Simulation summary

Task: estimate the HSE06 result for a neutral missing O atom (v_O) (site 6 of 6) in Zn5CdO6 (Cm, no. 8) (periodic cell with 24 atoms).
Answer: theoretical largest eigenvalue gap in the neighborhood of the Fermi level 1.660 eV and theoretical highest occupied to lowest unoccupied eigenvalue gap 1.660 eV

Q: What does HSE06 give for As substituting for S (next to 1 Hf, 1 Sn and 1 Zr) in HfZrSn2S8 (C2/m) (1 in 32)?
A: The theoretical largest eigenvalue gap in the neighborhood of the Fermi level is 0.838 eV, the theoretical highest occupied to lowest unoccupied eigenvalue gap is 0.838 eV, the cell spin magnetic moment is 1 μ_B and the largest single-site spin moment (m_max) is 0.437 μ_B.

Task: estimate the HISS result for Hf3Se4Te2 (C2/m, no. 12).
Answer: theoretical largest eigenvalue gap in the neighborhood of the Fermi level 0.776 eV and theoretical highest occupied to lowest unoccupied eigenvalue gap 0.776 eV

Task: estimate the HSE06 result for F replacing S (F_S) (site 3 of 5) in Pb4Mg2S5Se (Pmm2, no. 25) (1 out of 20).
Answer: theoretical largest eigenvalue gap in the neighborhood of the Fermi level 1.024 eV and theoretical highest occupied to lowest unoccupied eigenvalue gap 0.000 eV

Task: estimate the HSE06 result for hexagonal GST-147.
Answer: theoretical largest eigenvalue gap in the neighborhood of the Fermi level 0.542 eV and theoretical highest occupied to lowest unoccupied eigenvalue gap 0.542 eV
Measurements on GeSb4Te7 (amorphous) find an optical gap of 0.5 eV (film, optical transmission).

Q: What does AM05 give for Mg4CsAs3 (P4/mmm, no. 123)?
A: The theoretical largest eigenvalue gap in the neighborhood of the Fermi level is 1.274 eV and the theoretical highest occupied to lowest unoccupied eigenvalue gap is 1.274 eV.

Q: What does HSE06 give for TiZrMg2N4 (P2/m, no. 10)?
A: The theoretical largest eigenvalue gap in the neighborhood of the Fermi level is 1.560 eV and the theoretical highest occupied to lowest unoccupied eigenvalue gap is 1.560 eV.

Q: What does TASK give for Cd2Zn2SSe3 (Amm2)?
A: The theoretical largest eigenvalue gap in the neighborhood of the Fermi level is 2.319 eV and the theoretical highest occupied to lowest unoccupied eigenvalue gap is 2.319 eV.